According to HSE06 with spin–orbit coupling, p-type conduction in monoclinic HfTi$_{2}$Ni$_{4}$As$_{4}$ [No. 6] has a Seebeck coefficient at 600 K and a carrier concentration of 1e+18 cm⁻³ of -1 μV/K, a Seebeck coefficient at 600 K and a carrier concentration of 1e+19 cm⁻³ of -1 μV/K, a Seebeck coefficient at 600 K and a carrier concentration of 1e+20 cm⁻³ of 5 μV/K and a Seebeck coefficient at 600 K and a carrier concentration of 1e+21 cm⁻³ of 35 μV/K.
According to r²SCAN with spin–orbit coupling, p-type conduction in tetragonal CsPb$_{2}$Cl$_{5}$ [No. 140] has a Seebeck coefficient at 600 K and a carrier concentration of 1e+18 cm⁻³ of 796 μV/K, a Seebeck coefficient at 600 K and a carrier concentration of 1e+19 cm⁻³ of 598 μV/K, a Seebeck coefficient at 600 K and a carrier concentration of 1e+20 cm⁻³ of 399 μV/K and a Seebeck coefficient at 600 K and a carrier concentration of 1e+21 cm⁻³ of 196 μV/K.